Calculated properties

formula; functional; remark; result
NiAl(110) on orthorhombic perovskite-type CaTiO3(001); r2SCAN+rVV10; this method failed a lab check: a work of adhesion's change between two substrates; "work of separation 1.32 J/m²; work of adhesion (lesser of the work of separation and twice the metal surface energy) 1.32 J/m²; contact angle 110 °"
P63/mcm Sc5Ge3(0001) on P63/mmc Ta3AlC2(0001); r2SCAN+rVV10; -; "work of separation 3.76 J/m²; minimum atom–atom distance between film and substrate 2.67 Å; CPD -0.84 eV"
α-Al(111)/orthorhombic Ag2SeO4(001) junction; r2SCAN+rVV10; this method failed a lab check: work of separation; work of separation 4.11 J/m²
hcp Lu(10-10)/orthorhombic GeS(100) junction; r2SCAN+rVV10; this method failed a lab check: work of separation; work of separation 2.70 J/m²
Pd(111) on ZrO2(001) (baddeleyite structure); r2SCAN+rVV10; this method failed a lab check: a work of adhesion's change between two substrates; "work of separation 1.46 J/m²; work of adhesion (lesser of the work of separation and twice the metal surface energy) 1.46 J/m²; contact angle 103 °"
Fm-3m Ag(111) on Fd-3m LaPt2(111); r2SCAN+rVV10; -; "work of separation 2.50 J/m²; minimum atom–atom distance between film and substrate 2.78 Å; CPD 0.80 eV"
Ni(001) on orthorhombic perovskite-type NaTaO3(001); r2SCAN+rVV10; this method failed a lab check: a work of adhesion's change between two substrates; "work of separation 1.40 J/m²; work of adhesion (lesser of the work of separation and twice the metal surface energy) 1.40 J/m²; contact angle 121 °"
cubic LaPb3(100)/trirutile Bi2MgO6(100) junction; r2SCAN+rVV10; this method failed a lab check: work of separation; work of separation 3.90 J/m²
Fm-3m Au(110) on F-43m ZnSe(110); r2SCAN+rVV10; this method failed a lab check: work of separation; work of separation 0.88 J/m²
trigonal GeO2(10-10)/ferroelectric orthorhombic ZrO2(210) junction; r2SCAN+rVV10; -; "work of separation 2.70 J/m²; minimum atom–atom distance between film and substrate 1.76 Å; potential step due to the interface dipole 2.70 eV"
P21/m TaSe3(001) on Pca21 HfO2(110); r2SCAN+rVV10; this method failed a lab check: work of separation; work of separation 0.58 J/m²
PuBr3-type DyCl3(021)/cubic CaF2(111) junction; r2SCAN+rVV10; -; "work of separation 0.36 J/m²; minimum atom–atom distance between film and substrate 2.22 Å; potential step due to the interface dipole 1.54 eV"